Simulation summary

* Si(111) contacted by PtSi: DFT (r2SCAN) interface energy 0.818 J/m^2
* F-43m ZnTe(111)B deposited on P6<sub>3</sub>/mmc MnTe(0001): r2SCAN+rVV10 with HSE06 band edges valence band offset E<sub>v</sub>(ZnTe) − E<sub>v</sub>(MnTe) 0.555 eV, conduction band offset E<sub>c</sub>(ZnTe) − E<sub>c</sub>(MnTe) 1.52 eV
* ordered Hf<sub>0.75</sub>Ti<sub>1.25</sub>C (R3m): DFT (r2SCAN) in-plane strain for the best match to the AlN(0001) substrate without symmetry breaking 1.0 %, area of the smallest interface cell matching the AlN(0001) substrate to within 2% 33 Å², lattice mismatch strain with AlN(0001) for the best simple match that retains symmetry 1.0 %, misfit strain for the best simple lattice match to AlN(0001) 1.0 %
* Fm-3m SrF<sub>2</sub>(110) grown on P4mm BaTiO<sub>3</sub>(100), lattice match 2: r2SCAN+rVV10 interface separation energy 1.40 J/m^2, smallest cross-interface atomic separation 1.98 angstrom, dipole-induced potential shift at the interface -1.14 eV
* Im-3m W(110) on C2/c SrGa4O7(001): r2SCAN+rVV10 (remark: this method failed a lab check: work of separation) interface separation energy 2.21 J/m^2
* P2<sub>1</sub>3 ZrOS(110) deposited on P6<sub>3</sub>/mmc MoS<sub>2</sub>(0001): r2SCAN+rVV10 with HSE06 band edges valence band offset E<sub>v</sub>(ZrOS) − E<sub>v</sub>(MoS<sub>2</sub>) -1.26 eV, conduction band offset E<sub>c</sub>(ZrOS) − E<sub>c</sub>(MoS<sub>2</sub>) 0.772 eV
* P6<sub>3</sub>/mmc Tl(10-10) on top of R-3m CdCl<sub>2</sub>(0001), lattice match 2: r2SCAN+rVV10 with HSE06 band edges (remark: this method failed a lab check: a barrier's change between two metals on one substrate) Schottky barrier height for electrons 0.0980 eV, Schottky barrier height for holes 4.76 eV
* 1L WSi<sub>2</sub>N<sub>4</sub>/ZrSiSe interface: r2SCAN+rVV10 with HSE06 band edges (remark: this method failed a lab check: a barrier's change between two contacts, against spectra) Schottky barrier height for electrons 1.96 eV, Schottky barrier height for holes 0.732 eV
* R-3m CdCl<sub>2</sub>(0001) grown on P-3m1 SrMg<sub>2</sub>As<sub>2</sub>(0001): r2SCAN+rVV10 interface separation energy 0.217 J/m^2, smallest cross-interface atomic separation 3.06 angstrom, dipole-induced potential shift at the interface -0.0630 eV
* Sn<sub>3</sub>Zn<sub>4</sub>CdHg<sub>3</sub>PbO<sub>16</sub> (P1): r2SCAN, without spin-orbit coupling, at 300 K DOS effective mass of electrons m<sub>de</sub> 0.16 m₀, DOS effective mass m<sub>d</sub>* for holes 10.45 m₀
* P6<sub>3</sub>/mmc Ti<sub>3</sub>AlC<sub>2</sub>(0001) grown on Pna2<sub>1</sub> ZnSiN<sub>2</sub>(010): r2SCAN+rVV10 (remark: this method failed a lab check: work of separation) interface separation energy 3.78 J/m^2
* a-Ba<sub>0.5</sub>Ti<sub>0.5</sub>O<sub>0.91</sub>N<sub>0.39</sub> on top of 4H-SiC: r2SCAN with hybrid band edges (remark: a learned potential made the glass) valence-band offset ΔE<sub>v</sub> (barrier for holes) 0.747 eV